Relaxed structures from a DFT study of SiClCH3 adsorbed on Mo/Si-terminated tetragonal MoSi2(110)

They can include metastable forms and reference structures, such as a clean host or a free molecule. Learned potentials proposed many of the starting structures, and made any amorphous part.

A slab (CClH3Mo28Si57), relaxed in rev-vdW-DF2 with the first 42 atoms held:
90
Lattice="12.0174 0 0 -6.0044 10.4182 0 0 0 25" pbc="T T F"
Si 10.746 0.245 6
Mo 8.155 0.744 6
Si 5.564 1.243 6
Si 3.021 1.733 6
Mo 0.43 2.232 6
Si 9.857 2.732 6
Si 7.314 3.222 6
Mo 4.723 3.721 6
Si 2.132 4.22 6
Si -0.411 4.71 6
Mo -3.002 5.209 6
Si 6.424 5.708 6
Si 3.881 6.198 6
Mo 1.29 6.697 6
Si -1.301 7.197 6
Si -3.844 7.686 6
Mo 5.583 8.186 6
Si 2.992 8.685 6
Si 0.449 9.175 6
Mo -2.142 9.674 6
Si -4.733 10.173 6
Mo 0 0 8.274
Si 9.426 0.499 8.274
Si 6.884 0.989 8.274
Mo 4.293 1.488 8.274
Si 1.702 1.988 8.274
Si -0.841 2.477 8.274
Mo 8.585 2.977 8.274
Si 5.994 3.476 8.274
Si 3.451 3.966 8.274
Mo 0.86 4.465 8.274
Si -1.731 4.964 8.274
Si 7.744 5.454 8.274
Mo 5.153 5.953 8.274
Si 2.562 6.452 8.274
Si 0.019 6.942 8.274
Mo -2.572 7.441 8.274
Si 6.854 7.941 8.274
Si 4.312 8.431 8.274
Mo 1.721 8.93 8.274
Si -0.871 9.429 8.274
Si -3.413 9.919 8.274
Mo 8.159 0.744 10.509
Mo 0.429 2.229 10.52
Si 7.332 3.22 10.529
Mo -3 5.211 10.503
Mo 1.288 6.702 10.515
Mo 5.584 8.182 10.518
Mo -2.138 9.682 10.519
Si 10.746 0.241 10.572
Si 5.564 1.237 10.585
Si 3.017 1.725 10.589
Si 9.867 2.727 10.56
Mo 4.71 3.724 10.566
Si 2.112 4.233 10.551
Si -0.428 4.715 10.559
Si 6.432 5.714 10.569
Si 3.881 6.2 10.603
Si -1.299 7.198 10.564
Si -3.843 7.691 10.565
Si 2.999 8.682 10.569
Si 0.451 9.178 10.562
Si -4.729 10.17 10.571
Mo 8.6 2.98 12.699
Si 6.106 3.499 12.723
Mo 0.827 4.477 12.704
Mo -2.572 7.45 12.709
Mo 1.724 8.936 12.715
Mo 6.013 10.399 12.721
Si 9.398 0.496 12.822
Si 6.928 0.978 12.813
Mo 4.329 1.477 12.789
Si -0.816 2.476 12.832
Si 3.276 3.88 12.798
Si -1.771 4.968 12.822
Si 7.802 5.459 12.841
Mo 5.187 5.933 12.804
Si 0.037 6.947 12.824
Si 6.828 7.921 12.822
Si 4.336 8.416 12.841
Si -0.882 9.411 12.813
Si -3.374 9.921 12.819
Si 1.631 1.962 12.86
Si 2.52 6.466 12.852
Si 4.357 4.538 14.75
Cl 4.784 2.342 15.301
H 2.942 5.978 16.173
C 3.422 5 16.323
H 2.664 4.247 16.578
H 4.132 5.088 17.16

A slab (CClH3Mo28Si57), relaxed in rev-vdW-DF2 with the first 42 atoms held:
90
Lattice="12.0174 0 0 -6.0044 10.4182 0 0 0 25" pbc="T T F"
Si 10.746 0.245 6
Mo 8.155 0.744 6
Si 5.564 1.243 6
Si 3.021 1.733 6
Mo 0.43 2.232 6
Si 9.857 2.732 6
Si 7.314 3.222 6
Mo 4.723 3.721 6
Si 2.132 4.22 6
Si -0.411 4.71 6
Mo -3.002 5.209 6
Si 6.424 5.708 6
Si 3.881 6.198 6
Mo 1.29 6.697 6
Si -1.301 7.197 6
Si -3.844 7.686 6
Mo 5.583 8.186 6
Si 2.992 8.685 6
Si 0.449 9.175 6
Mo -2.142 9.674 6
Si -4.733 10.173 6
Mo 0 0 8.274
Si 9.426 0.499 8.274
Si 6.884 0.989 8.274
Mo 4.293 1.488 8.274
Si 1.702 1.988 8.274
Si -0.841 2.477 8.274
Mo 8.585 2.977 8.274
Si 5.994 3.476 8.274
Si 3.451 3.966 8.274
Mo 0.86 4.465 8.274
Si -1.731 4.964 8.274
Si 7.744 5.454 8.274
Mo 5.153 5.953 8.274
Si 2.562 6.452 8.274
Si 0.019 6.942 8.274
Mo -2.572 7.441 8.274
Si 6.854 7.941 8.274
Si 4.312 8.431 8.274
Mo 1.721 8.93 8.274
Si -0.871 9.429 8.274
Si -3.413 9.919 8.274
Mo 8.153 0.749 10.508
Mo 0.433 2.249 10.494
Mo 4.723 3.719 10.509
Mo -2.998 5.204 10.509
Mo 1.288 6.694 10.51
Mo -2.143 9.674 10.508
Si 10.747 0.256 10.581
Si 5.564 1.242 10.557
Si 3.015 1.731 10.556
Si 9.859 2.729 10.561
Si 7.311 3.222 10.564
Si 2.137 4.22 10.564
Si -0.412 4.709 10.563
Si 6.43 5.696 10.593
Si 3.872 6.191 10.595
Si -1.288 7.193 10.556
Si -3.832 7.679 10.559
Mo 5.579 8.165 10.627
Si 2.98 8.685 10.558
Si 0.438 9.18 10.555
Si -4.73 10.182 10.583
Mo 0.009 0.046 12.732
Mo 4.292 1.496 12.702
Mo 8.584 2.976 12.715
Mo 0.859 4.454 12.713
Mo -2.532 7.428 12.703
Mo 1.684 8.945 12.701
Si 9.387 0.521 12.831
Si 6.894 0.995 12.805
Si 1.68 1.99 12.792
Si -0.822 2.47 12.792
Si 5.967 3.46 12.798
Si 3.476 3.944 12.799
Si -1.746 4.959 12.807
Si 7.802 5.447 12.825
Mo 5.145 5.903 12.795
Si 2.501 6.464 12.833
Si 0.049 6.94 12.824
Si -0.898 9.432 12.817
Si -3.365 9.928 12.841
Si 7.009 7.977 12.891
Si 4.184 8.518 12.889
Si 5.558 8.048 14.649
Cl 5.154 5.892 15.4
H 5.897 9.916 16.22
C 5.695 8.842 16.347
H 6.514 8.383 16.92
H 4.756 8.712 16.906

A slab (CClH3Mo28Si57), relaxed in rev-vdW-DF2 with the first 42 atoms held:
90
Lattice="12.0174 0 0 -6.0044 10.4182 0 0 0 25" pbc="T T F"
Si 10.746 0.245 6
Mo 8.155 0.744 6
Si 5.564 1.243 6
Si 3.021 1.733 6
Mo 0.43 2.232 6
Si 9.857 2.732 6
Si 7.314 3.222 6
Mo 4.723 3.721 6
Si 2.132 4.22 6
Si -0.411 4.71 6
Mo -3.002 5.209 6
Si 6.424 5.708 6
Si 3.881 6.198 6
Mo 1.29 6.697 6
Si -1.301 7.197 6
Si -3.844 7.686 6
Mo 5.583 8.186 6
Si 2.992 8.685 6
Si 0.449 9.175 6
Mo -2.142 9.674 6
Si -4.733 10.173 6
Mo 0 0 8.274
Si 9.426 0.499 8.274
Si 6.884 0.989 8.274
Mo 4.293 1.488 8.274
Si 1.702 1.988 8.274
Si -0.841 2.477 8.274
Mo 8.585 2.977 8.274
Si 5.994 3.476 8.274
Si 3.451 3.966 8.274
Mo 0.86 4.465 8.274
Si -1.731 4.964 8.274
Si 7.744 5.454 8.274
Mo 5.153 5.953 8.274
Si 2.562 6.452 8.274
Si 0.019 6.942 8.274
Mo -2.572 7.441 8.274
Si 6.854 7.941 8.274
Si 4.312 8.431 8.274
Mo 1.721 8.93 8.274
Si -0.871 9.429 8.274
Si -3.413 9.919 8.274
Mo 8.153 0.735 10.534
Mo 0.43 2.234 10.513
Mo 4.723 3.722 10.515
Mo 9.014 5.208 10.516
Mo 1.293 6.71 10.549
Mo 5.59 8.186 10.511
Mo -2.147 9.677 10.513
Si 10.748 0.248 10.575
Si 5.563 1.245 10.576
Si 3.021 1.735 10.567
Si 9.856 2.73 10.57
Si 7.313 3.22 10.57
Si 2.134 4.218 10.57
Si -0.415 4.708 10.57
Si 6.428 5.706 10.569
Si 3.89 6.2 10.563
Si -1.308 7.2 10.562
Si -3.846 7.686 10.568
Si 3.01 8.686 10.557
Si 0.432 9.181 10.559
Si -4.733 10.176 10.568
Mo 0.004 0.003 12.723
Mo 4.289 1.492 12.726
Mo 8.583 2.969 12.723
Mo 0.859 4.465 12.721
Mo 5.157 5.958 12.72
Mo -2.575 7.443 12.719
Mo 1.722 8.918 12.745
Si 1.677 1.993 12.819
Si -0.813 2.473 12.823
Si 5.97 3.478 12.821
Si 3.482 3.955 12.829
Si -1.77 4.956 12.833
Si 7.768 5.453 12.826
Si 2.564 6.411 12.815
Si -0.005 6.907 12.806
Si 6.831 7.947 12.825
Si 4.348 8.433 12.821
Si -0.901 9.437 12.834
Si -3.39 9.915 12.822
Si 9.396 0.498 12.855
Si 6.91 0.978 12.858
Si 1.603 7.985 14.964
H -0.76 7.895 15.777
Cl 3.279 7.259 16.063
C 0.222 7.632 16.198
H 0.219 6.577 16.506
H 0.397 8.244 17.098

A slab (CClH3Mo28Si57), relaxed in rev-vdW-DF2 with the first 42 atoms held:
90
Lattice="12.0174 0 0 -6.0044 10.4182 0 0 0 25" pbc="T T F"
Si 10.746 0.245 6
Mo 8.155 0.744 6
Si 5.564 1.243 6
Si 3.021 1.733 6
Mo 0.43 2.232 6
Si 9.857 2.732 6
Si 7.314 3.222 6
Mo 4.723 3.721 6
Si 2.132 4.22 6
Si -0.411 4.71 6
Mo -3.002 5.209 6
Si 6.424 5.708 6
Si 3.881 6.198 6
Mo 1.29 6.697 6
Si -1.301 7.197 6
Si -3.844 7.686 6
Mo 5.583 8.186 6
Si 2.992 8.685 6
Si 0.449 9.175 6
Mo -2.142 9.674 6
Si -4.733 10.173 6
Mo 0 0 8.274
Si 9.426 0.499 8.274
Si 6.884 0.989 8.274
Mo 4.293 1.488 8.274
Si 1.702 1.988 8.274
Si -0.841 2.477 8.274
Mo 8.585 2.977 8.274
Si 5.994 3.476 8.274
Si 3.451 3.966 8.274
Mo 0.86 4.465 8.274
Si -1.731 4.964 8.274
Si 7.744 5.454 8.274
Mo 5.153 5.953 8.274
Si 2.562 6.452 8.274
Si 0.019 6.942 8.274
Mo -2.572 7.441 8.274
Si 6.854 7.941 8.274
Si 4.312 8.431 8.274
Mo 1.721 8.93 8.274
Si -0.871 9.429 8.274
Si -3.413 9.919 8.274
Mo 8.158 0.757 10.549
Mo 0.437 2.233 10.511
Mo 4.718 3.724 10.513
Mo 9.013 5.199 10.534
Mo 1.29 6.699 10.513
Mo 5.584 8.187 10.515
Mo -2.143 9.673 10.516
Si 10.754 0.247 10.563
Si 5.556 1.247 10.562
Si 3.018 1.733 10.568
Si 9.874 2.733 10.558
Si 7.296 3.227 10.559
Si 2.132 4.223 10.567
Si -0.409 4.713 10.575
Si 6.423 5.71 10.576
Si 3.881 6.2 10.568
Si -1.301 7.195 10.57
Si -3.844 7.684 10.57
Si 2.994 8.684 10.57
Si 0.446 9.173 10.569
Si -4.729 10.171 10.569
Mo 0.005 0.005 12.72
Mo 4.289 1.49 12.719
Mo 8.587 2.964 12.746
Mo 0.865 4.468 12.723
Mo 5.149 5.957 12.726
Mo -2.574 7.434 12.723
Mo 1.718 8.93 12.722
Si 9.427 0.457 12.818
Si 6.858 0.955 12.802
Si 1.678 1.994 12.825
Si -0.804 2.479 12.82
Si 5.963 3.483 12.835
Si 3.475 3.961 12.822
Si 2.537 6.459 12.819
Si 0.047 6.937 12.823
Si 6.831 7.943 12.821
Si 4.343 8.42 12.829
Si -0.909 9.421 12.833
Si -3.389 9.918 12.826
Si -1.761 4.963 12.856
Si 7.77 5.442 12.858
Si 8.481 2.022 14.962
H 6.121 1.893 15.779
Cl 10.169 1.323 16.061
C 7.107 1.645 16.197
H 7.121 0.588 16.503
H 7.275 2.257 17.098
